First-principles data

PET-MAD-S 1.6+D3(BJ) (machine-learned potential) gives SrGa2S4 (strontium gallium sulfide) (I422) a C44 of 26.10 GPa, an isotropic Poisson ratio (VRH) of 0.240, a speed of sound (longitudinal, polycrystalline) of 4.607 km/s, a S-wave velocity of the polycrystalline material of 2.694 km/s and an elastic-constant Debye temperature T_D of 312.1 K. r²SCAN+SOC gives the Y-Ru-Ir compound YRuIr (Imma) (biaxially strained by +3% in the (001) plane) a volume per atom of 18.1 A^3/atom. MVS predicts that Rb2NiF6 (rubidium nickel fluoride) (Fm-3m) has a calculated smallest valence-to-conduction band gap at the same k-point of 2.104 eV. r²SCAN+SOC predicts that the Pd-Pt-Cu compound PdPt2Cu (P4/mmm) has a volume per atom of 14.3 A^3/atom. r2SCAN predicts that the Mg-Ti-Au-Pd compound MgTiAuPd (F-43m) has a volume per atom of 16.4 A^3/atom. HSE06+D3(BJ) predicts that TaWV2S8 (tantalum tungsten vanadium sulfide) (Pmm2) (biaxially strained by +2.4% in the (010) plane) has a mean density of states in a window of roughly ±0.4 eV centred on E_F of 0.109 states/eV per atom, a spin polarization near the Fermi level of -3.68 %, a highest spin moment of any atom of 1.448 μ_B, an elastic strain energy of 15.91 meV per atom and a mean in-plane normal stress in the tension-positive convention of 5.941 GPa. HSE06 gives In3Al3Sb2As4 (P3m1) (at 3 GPa) a volume per atom of 26.5 A^3/atom. r2SCAN gives K2Ag2ZrS4 (potassium silver zirconium sulfide) (C222) a cell parameter a of 6.028 Å, a lattice parameter b of 13.23 Å, a c of 6.008 Å, a density of 3.557 g/cm³, an average nearest-neighbor distance of 2.685 Å and an average distance d_avg from K to the 18 nearest atoms of 3.834 Å. HSE06 gives the Ti-Nb-Zn compound Ti2NbZn (Fm-3m) a calculated E_g of 0.00 eV. r2SCAN predicts that 9R Cu (remark: without LO-TO splitting) has a highest Γ-point phonon frequency of 233 cm⁻¹. PET-OMat-S (machine-learned potential) gives ordered Ga0.75Al0.25P0.5Sb0.5 (P3m1) (+2% uniaxial strain parallel to [11-20]) a lowest q = 0 optical phonon frequency ν_opt (minus sign if imaginary) of 39.10 cm⁻¹. r2SCAN gives PtPdSi4 (platinum palladium silicide) (P4/mmm) (at 15 GPa) a mean density of states in a window of roughly ±0.2 eV centred on E_F of 0.186 states/eV per atom. SOGGA11 gives Sc3FeO (scandium iron oxide) (Pm-3m) (biaxially strained by -1% in the (111) plane) a mean density of states in a window of roughly ±0.2 eV centred on E_F of 1.186 states/eV per atom, a spin polarization near the Fermi level of 19.50 %, a highest spin moment of any atom of 2.111 μ_B, an elastic strain energy of 2.656 meV per atom and a mean in-plane normal stress in the tension-positive convention of -1.989 GPa. PBEsol+D3 gives Zn3In2O6 (zinc indium oxide) (R3m) a formation energy of -1.65 eV atom⁻¹. rev-vdW-DF2 predicts that LaTeCl (P6_3mc) has a formation energy of -1.97 eV atom⁻¹. r2SCAN gives Ba3Bi4O9 (barium bismuth oxide) (R32) a conduction-band effective mass of 1.84 m_e.